We ran PBEsol on CrRaS2 (space group P4/nmm) (without spin polarization) and found that its density of electronic states g(E) within roughly 0.4 eV on either side of the Fermi level is 1.479 states/eV per atom and its energy referenced to the state obtained from a ferromagnetic (FM) initial guess is 1114 meV per Cr atom. When BiFeNbO6Sr (space group R3) is calculated with PBEsol (remark: doubtful: the cell is unstable against strain in DFT), the modulus of rigidity (Hill average) is 45.10 GPa, the Hill Young's modulus EH is 118.5 GPa, the C11 is 178.4 GPa, the C12 is 89.38 GPa, the C13 is 74.90 GPa and the C33 is 136.3 GPa. We ran HSE06 on AgAl5Cu4 (space group P4/mmm) (-2.4% uniaxial deformation along [110]) (remark: doubtful) and found that its total energy per atom referenced to zero strain is 2.311 meV/atom. When Au5Nb3 (space group P4/mmm) is calculated with r2SCAN, the density of electronic states g(E) within roughly 0.2 eV on either side of the Fermi level is 0.721 states/eV per atom. We ran r2SCAN on AuIrZr2 (space group Pmc2_1) (at the lattice parameters of Zr2NiAu) and found that its mean nearest-neighbor separation is 2.701 Å and its avg. NN distance at the Ir site (11 neighbors) is 2.898 Å. We ran HSE06 on BaSb3 (space group P2_1/c) ((001) biaxial strain, ε = -1.2%) and found that its theoretical band gap is 0.89 eV. We ran HSE06 on CoSi2Ta5 (space group P-4m2) and found that its C33 is 463.2 GPa, its C44 is 33.37 GPa, its ν_VRH is 0.342, its isotropic aggregate VP is 4.811 km s⁻¹, its transverse wave speed cT in a polycrystalline solid is 2.358 km s⁻¹ and its elastic Debye temperature θD is 315.4 K. We ran WC on Sr2Pt3Sb4 (space group P-4m2) (remark: doubtful: it includes the strain energy of another functional's geometry) and found that its formation energy is -0.68 eV per atom. We ran PET-OMAD-S (machine-learned potential) on ordered Hf0.75Ti0.25P (space group P-3m1) and found that its formation energy is -1.34 eV per atom. When C4H4GaI3N2 (space group P-1) ((001) biaxial strain, ε = -1.6%) is calculated with LDA (remark: doubtful), the electron band mass is 5.99 m0. We ran PBEsol on tetragonal RhTi and found that its density of electronic states g(E) within roughly 0.2 eV on either side of the Fermi level is 1.260 states/eV per atom and its mean carrier speed at the Fermi energy is 3.625 10⁵ m/s. When ordered Sn0.4Ge0.3Si0.3 (space group Imm2) ((001) biaxial strain, ε = -4.5%) is calculated with GFN1-xTB (tight binding), the atomic volume is 25.8 A^3/atom. When AlAs2In2Sb (space group P-3m1) is calculated with HSE06, the density of electronic states g(E) within roughly 0.2 eV on either side of the Fermi level is 0.357 states/eV per atom. When InVO4 (space group Cmcm) (+1% biaxial strain in the (001) plane) is calculated with DD-r2SCANH, the theoretical band gap is 6.00 eV. When PtS (space group P42/mmc) (+0.75% biaxial strain in the (001) plane) is calculated with WC, the total energy per atom referenced to zero strain is 0.924 meV/atom and the direction-averaged in-plane stress σip (positive for tension) is 1.150 GPa. When AgCu2Sn4 (space group R-3m) is calculated with PET-OMat-S (machine-learned potential) (remark: without LO-TO splitting), the top zone-centre optical mode is 166 cm^-1.